RPA@PBEsol//r2SCAN+rVV10 gives SiH3(NMe2) adsorbed on bare Ge(100), with buckled dimers (p(2×2)) (adsorbed as the whole molecule, 0.78 per square nanometre) (remark: not checked against measurements) an adsorption energy (negative if bound) of -1.27 eV. ωB97M-V/SMD//B3LYP-D4 with 12 explicit outer waters plus a DLPNO-CCSD(T) correction found without them predicts that the stepwise complex formation equilibrium [SnF4(H2O)2] + F⁻ ⇌ [SnF5(H2O)]⁻ + H2O in aqueous medium (remark: the same calculation in ωB97M-V/SMD missed its lab check; the method's mean absolute error on like measurements is 2.3 log units) has a log₁₀ K_bind (25 °C) of 6.2. hybrid DFT (HSE06) gives a C substitutional on Sn (C_Sn) in rutile SnO2 (neutral, C relaxed off-center, resembling a vacancy-interstitial pair) a C self-force constant along the softest principal axis of 23.3 eV/Å², an on-site force constant of C along the intermediate principal axis of 65.4 eV/Å² and a maximum principal value of the onsite force-constant tensor Φ_ii of the carbon atom of 72.0 eV/Å². r2SCAN+rVV10//rev-vdW-DF2 gives the reaction SiN(C(CH3)(NCH(CH3)2))(CH(CH3)2)* → iPr-amd* + Si* on Si-terminated CoSi2(111) (iPr-amd: N,N'-diisopropylacetamidinate) (remark: the same calculation in rev-vdW-DF2 missed its lab check; a much lower path may exist) an energy barrier for the surface reaction from the adsorbed initial state of 1.79 eV.